DFT results

| Formula | Case | Method | Remark | Result |
|---|---|---|---|---|
| Pt(MeCp)Me3 adsorbed on hydroxylated monoclinic HfO2(-111), with 2.3 terminal OH, 2.3 bridging OH and 2.3 H2O per nm² | intact molecule, surface coverage 0.76 nm^-2 | ωB97M-V//r2SCAN+rVV10 | not checked against measurements | adsorption energy E_ads (negative = exothermic) -0.86 eV |
| H2S adsorbed on bare amorphous InGaZnO4 | coverage 0.86 per nm², intact | rev-vdW-DF2//r2SCAN+rVV10 | not checked against measurements; one small patch, and a learned potential made the glass; at best metastable, as a reacted form is lower in r2SCAN+rVV10 | adsorption energy E_ads (negative = exothermic) -0.78 eV |
| hydroxylated monoclinic ZrO2(-111) with 2.3 terminal OH, 2.3 bridging OH and 2.3 H2O per nm², with SiH4 adsorbed | intact molecule, surface coverage 0.75 nm^-2 | r2SCAN+rVV10 | not checked against measurements | adsorption energy E_ads (negative = exothermic) -0.38 eV |
| H2 on CH2CHCH2/Rh(111) at a precoverage of 3.0 CH2CHCH2/nm² | cell cross-section 1.01 nm^2 | r2SCAN+rVV10//rev-vdW-DF2 | the same calculation in rev-vdW-DF2 missed its lab check on clean surfaces; an adsorbed state may be short-lived; it may split as it lands; the slab's lower magnetic state isn't used | E_ads (negative if bound) -0.50 eV; change in adsorption energy relative to the clean surface (positive = weaker binding) 0.16 eV |
| InMe3 adsorbed on Ge(100)-(2×1), with one H on each dimer atom | intact molecule, surface coverage 0.78 nm^-2 | rev-vdW-DF2//r2SCAN+rVV10 | not checked against measurements; at best metastable, as a reacted form is lower in r2SCAN+rVV10 | adsorption energy E_ads (negative = exothermic) -0.47 eV |
| N2/α-cristobalite SiO2(101) with 4.9 Si–CH3 nm⁻² | intact molecule, surface coverage 0.61 nm^-2 | rev-vdW-DF2//r2SCAN+rVV10 | not checked against measurements | adsorption energy E_ads (negative = exothermic) -0.10 eV |
| Mo(110) with adsorbed WCl6 and no other surface species or termination layer | intact molecule, surface coverage 0.89 nm^-2 | vdW-DF2 | the same calculation in r2SCAN+rVV10 missed its lab check; at best metastable, as a reacted form is lower in r2SCAN+rVV10 | adsorption energy E_ads (negative = exothermic) -2.94 eV |
| adsorbed cyclo[C(CH2CH3)CH2CH2CH2CH] on the Si-terminated CoSi2(111) surface | - | rev-vdW-DF2 | this method missed its lab check | E_ads (negative if bound) -0.72 eV; ΔE_form (ref. CH4(g) and H2(g)) 5.16 eV |
| ZnMe2 adsorbed on bare TiN(100) | intact molecule, surface coverage 0.86 nm^-2 | rev-vdW-DF2 | the same calculation in r2SCAN+rVV10 missed its lab check | adsorption energy E_ads (negative = exothermic) -0.74 eV |
| NH2 adsorbed on bare β-Mo2N(001) | coverage 0.69 per nm², intact | rev-vdW-DF2 | the same calculation in r2SCAN+rVV10 missed its lab check; the surface is metastable, as it has a lower form | adsorption energy E_ads (negative = exothermic) -3.56 eV |
| EtNH2 adsorbed on bare NiAl(110) | coverage 1.08 per nm², intact | r2SCAN+rVV10 | this method missed its lab check | adsorption energy E_ads (negative = exothermic) -1.22 eV |
| hexafluorobutadiene adsorbed on Si0.5Ge0.5(100)-(2×1), with one H on each dimer atom | intact molecule, surface coverage 0.82 nm^-2 | r2SCAN+rVV10 | not checked against measurements; one random arrangement of the alloy; at best metastable, as a reacted form is lower in r2SCAN+rVV10 | adsorption energy E_ads (negative = exothermic) -0.34 eV |
| HF adsorbed on hydroxylated MgO(111), with 13.1 bridging OH per nm² | coverage 1.09 per nm², intact | ωB97M-V//r2SCAN+rVV10 | not checked against measurements; at best metastable, as a reacted form is lower in r2SCAN+rVV10 | adsorption energy E_ads (negative = exothermic) -0.77 eV |
| C2H2 adspecies on the Al termination of Al3Ti(110) | - | RPBE//rev-vdW-DF2 | the same calculation in rev-vdW-DF2 missed its lab check | E_ads (negative if bound) -1.49 eV; ΔE_form (ref. CH4(g) and H2(g)) 3.05 eV |
| CH3CH(CH3)CH3 adsorbed on Al-terminated RuAl(100) | - | r2SCAN+rVV10//rev-vdW-DF2 | the same calculation in rev-vdW-DF2 missed its lab check | E_ads (negative if bound) -0.38 eV; ΔE_form (ref. CH4(g) and H2(g)) 1.78 eV |
| Cu(100) with adsorbed CF2 and no other surface species or termination layer | intact molecule, surface coverage 0.99 nm^-2 | r2SCAN+rVV10 | this method missed its lab check | adsorption energy E_ads (negative = exothermic) -1.91 eV |